Formula  Case  Theory  Remark  Result
the reaction SiH2Cl2* → SiH2Cl* + Cl* on Si-terminated PtSi(011) (axes b < a < c) precovered with 5.1 F per nm²  1.58 nm² cell  rev-vdW-DF2  not checked against measurements; the surface itself rearranges; the layer rearranges into a higher form than its reference, and a lower one may exist  reaction energy (each species adsorbed separately) 0.93 eV
splitting of surface-bound SiI<sub>2</sub>OCH<sub>3</sub> into surface-bound CH<sub>3</sub>O and SiI<sub>2</sub> on the Si-terminated (210) face of HfSi (b shortest, a longest)  -  RPBE//rev-vdW-DF2  not checked against measurements  reaction energy (each species adsorbed separately) -0.25 eV
clean GaAs(001)-β2(2×4)  reaction 2 Sb (top layer) → Sb2(g) + a dimer vacancy (desorption of a group V dimer) at the two atoms of one dimer (bare Sb and bare Sb), topmost dimer, cell area 2.55 nm²  rev-vdW-DF2//r²SCAN+rVV10  not checked against measurements  reaction energy (to the separated products) 3.33 eV
elementary step SiH<sub>3</sub>CH<sub>3</sub>* → SiH<sub>2</sub>CH<sub>3</sub>* + H* on the Si termination of NiSi<sub>2</sub>(111) at 9.5 nm⁻² Cl precoverage  simulation cell of 1.15 nm² in the surface plane  rev-vdW-DF2  not checked against measurements; the surface itself rearranges; the layer rearranges into a higher form than its reference, and a lower one may exist  reaction energy (each species adsorbed separately) 0.64 eV
the reaction hfac* → CHC(CF3)O* + CF3CO* on Ir(100)  hfac: hexafluoroacetylacetonate  optB88-vdW//rev-vdW-DF2  not checked against measurements  reaction energy (each species adsorbed separately) -0.58 eV
the reaction SiH2I* → SiH2* + I* on Co/Si-terminated CoSi2(110)  -  r²SCAN+rVV10//rev-vdW-DF2  not checked against measurements  reaction energy (each species adsorbed separately) -0.53 eV
Rh(acac)3 + O → Rh(acac)2 + CH<sub>3</sub>C(O)<sub>2</sub>CHC(CH<sub>3</sub>)O, all adsorbed on Rh(100)  acac: acetylacetonate  RPBE//rev-vdW-DF2  this method puts whole depositions too far uphill  reaction energy (each species adsorbed separately) -0.04 eV
non-crystalline GeSe  reaction Ge-Ge + CH3OH → Ge-OCH3 + H-Ge of one molecule with one Ge-Ge bond, d(Ge–Ge) = 2.6 Å for a single typical bond, attacked Ge: 3 Se, 1 Ge, leaving Ge: 2 Se, 1 Ge, at 94/103° to the bond  r²SCAN on r²SCAN+rVV10 geometries  the same calculation in r2SCAN+rVV10 missed its lab check on reaction energies; a learned potential made the glass; the attacked bond doesn't fully break  reaction energy (from the free gas and the empty glass, negative if favourable) 1.18 eV